Simulation summary

formula & symmetry & functional & result \\
\hline
Ti$_{3}$Mo$_{3}$Sb$_{2}$ & R32, #155 & PET-OMat-S (machine-learned potential) & G$_{VRH}$ 80.96 GPa; Young's modulus (Voigt–Reuss–Hill average) 208.8 GPa; C11 274.2 GPa; C12 114.3 GPa; C13 112.2 GPa; C33 264.2 GPa \\
Zr$_{3}$Au$_{2}$In & P4/mmm, #123 & PET-OMat-S (machine-learned potential) & G$_{VRH}$ 39.43 GPa; Young's modulus (Voigt–Reuss–Hill average) 105.9 GPa; C11 135.4 GPa; C12 97.41 GPa; C13 93.78 GPa; C33 171.8 GPa \\
Rb$_{4}$SSe & R$\bar{3}$m, #166 & GGA-PBEsol & G$_{VRH}$ 7.43 GPa; Young's modulus (Voigt–Reuss–Hill average) 19.37 GPa; C11 25.80 GPa; C12 11.34 GPa; C13 12.19 GPa \\
RuPdZn$_{2}$ & P4/mmm, #123 & PET-OMAD-S (machine-learned potential) & G$_{VRH}$ 62.83 GPa; Young's modulus (Voigt–Reuss–Hill average) 168.6 GPa; C11 295.0 GPa; C12 73.26 GPa; C13 162.6 GPa; C33 208.5 GPa \\
Sr$_{4}$SSe$_{3}$ & Cmmm, #65 & PET-OMat-S (machine-learned potential) & G$_{VRH}$ 28.28 GPa; Young's modulus (Voigt–Reuss–Hill average) 69.41 GPa; Poisson's ratio (Voigt–Reuss–Hill average) 0.227; longitudinal sound velocity v$_{l}$ (polycrystalline) 4.354 km s⁻¹; isotropic aggregate V$_{S}$ 2.587 km s⁻¹; Debye characteristic temperature from elastic data 273.2 K \\
YRuAl & P-62m & PET-OMAD-S (machine-learned potential) & G$_{VRH}$ 41.56 GPa; Young's modulus (Voigt–Reuss–Hill average) 111.0 GPa; C11 159.7 GPa; C12 75.72 GPa; C13 98.93 GPa; C33 147.4 GPa \\
CaPd$_{3}$Au$_{2}$ & P6/mmm, #191 & PET-OMat-S (machine-learned potential) & G$_{VRH}$ 42.05 GPa; Young's modulus (Voigt–Reuss–Hill average) 111.4 GPa; C11 150.1 GPa; C12 72.25 GPa; C13 77.26 GPa; C33 216.3 GPa \\
MgPb$_{2}$SnS$_{4}$ & C2/m, #12 & GGA-PBEsol & G$_{VRH}$ 31.36 GPa; Young's modulus (Voigt–Reuss–Hill average) 80.35 GPa; Poisson's ratio (Voigt–Reuss–Hill average) 0.281; longitudinal sound velocity v$_{l}$ (polycrystalline) 4.098 km s⁻¹; isotropic aggregate V$_{S}$ 2.262 km s⁻¹ \\